DFT results

Mn3Si (Pmmn), (100) surface, 4.1 Å film / DFT (PBEsol) (remark: doubtful) / total magnetic moment per atom 0.22 μ_B/atom
CuBC4N4 (P-43m), Mo incorporated on the Cu sublattice (Mo_Cu), 1 in every 4 substituted / HSE12s / net spin magnetic moment per cell 1 Bohr magnetons / maximum spin magnetic moment on a single atom 0.347 Bohr magnetons
ZnIn2Se4 (P3m1) / DFT (LDA) / calculated band-gap energy 0.00 eV; vs observed: ZnIn2Se4 (phase not stated): band gap 1.82 eV (single crystal, photoelectric measurements)
SrCaAuAl(010) (Amm2), thickness t = 6.5 Å / r2SCAN+SOC (remark: doubtful: it includes the strain energy of another functional's geometry) / surface energy per unit area 0.72 J/m^2
HfSn2GeO8(010) (Cmmm), thickness t = 10.0 Å / LAK / electron affinity (EA) 5.49 eV
Ga2Al4N5As (Cm), C incorporated on the N sublattice (C_N) (site 2 of 5), 1 in every 10 substituted / hybrid DFT (HSE06) / mean density of states in a window of roughly ±0.4 eV centred on EF 0.017 states/eV per atom
Au2Ag (I4_1/amd), neutral native Ag interstitial (Ag_i), 24-site supercell / DFT (r2SCAN) / mean density of states in a window of roughly ±0.4 eV centred on EF 0.262 states/eV per atom
Pt3In8Ga (Pm-3m) / rMS-RPBEl / mean density of states in a window of roughly ±0.4 eV centred on EF 0.336 states/eV per atom
CaCu4Zn2(101) (I4/mmm), thickness t = 11.7 Å / hybrid DFT (HSE06) / workfunction 4.29 eV
Mg2ScCu (P4mm), neutral Cu vacancy (V_Cu), 32 atoms per supercell, pure elements as reference / DFT (r2SCAN) / defect formation enthalpy ΔHf 1.11 eV
Au4CuInSn6 (R3), neutral Sn vacancy (V_Sn) (site 1 of 2), 24-site supercell / hybrid DFT (HSE06) / mean density of states in a window of roughly ±0.4 eV centred on EF 0.339 states/eV per atom
TaWMo2 (P4/mmm), neutral W-on-Mo antisite defect (W_Mo), 32 atoms per supercell, pure elements as reference / DFT (r2SCAN) / defect formation enthalpy ΔHf 0.10 eV
CdSnS2 (P4/mmm), neutral Cd interstitial, 32-atom cell / HISS / mean density of states in a window of roughly ±0.4 eV centred on EF 0.169 states/eV per atom
TlCuHfSe3 (Cmcm), Cd incorporated on the Tl sublattice (Cd_Tl), Cd doping level: 16.7% / hybrid DFT (HSE06) / calculated largest Eg near the Fermi energy 0.615 eV / calculated energy gap between occupied and unoccupied states 0.000 eV
Rb2PbTe2 (Ibam), neutral Pb vacancy, 30-atom cell / DFT (r2SCAN) / mean radial shift ⟨Δr⟩ of the defect's first neighbours (negative if inward) 0.117 Å / max. displacement of host atoms 0.727 Å
Mg2LaSi2 (I4/mmm), neutral La-on-Mg antisite defect (La_Mg), 25 atoms per supercell, pure elements as reference / DFT (PBEsol) / defect formation enthalpy ΔHf 0.91 eV
γ-CuI(110) (F-43m), thickness t = 12.6 Å / DFT (r2SCAN) / electron affinity (EA) 2.83 eV; vs observed: CuI (F-43m): electron affinity 3 eV
Rb3Na2AuSb2(10-10) (R-3m), thickness t = 8.3 Å / DFT (PBEsol) / surface energy per unit area 0.47 J/m^2
Ni5O8 (R-3m) / DFT (r2SCAN) / mean density of states in a window of roughly ±0.4 eV centred on EF 0.399 states/eV per atom / spin polarization near the Fermi level 9.91 % / maximum spin magnetic moment on a single atom 1.672 Bohr magnetons
ordered RuCl2.5I0.5 (Amm2), Pt incorporated on the Ru sublattice (Pt_Ru), 1 in every 8 substituted / rVV10 / substitution energy E_sub 0.81 eV
HgGeSe(100) (P2_1/m), thickness t = 11.8 Å / hybrid DFT (HSE06) (remark: doubtful) / workfunction 4.10 eV
Mg3Y3Pt2Cu (P31m), neutral Y vacancy (V_Y), 27 atoms per supercell, pure elements as reference / hybrid DFT (HSE06) (remark: doubtful: it includes the strain energy of another functional's geometry) / defect formation enthalpy ΔHf 2.81 eV
D019 Mn3Ga (P6_3/mmc), W incorporated on the Ga sublattice (W_Ga), 1 in every 6 substituted / r2SCAN+rVV10 (remark: not the ground state; doubtful) / substitution energy E_sub 1.39 eV
MgRh2 (Fd-3m), Ca substituting for Mg, 1 in 8 / MS0 / mean density of states in a window of roughly ±0.4 eV centred on EF 0.845 states/eV per atom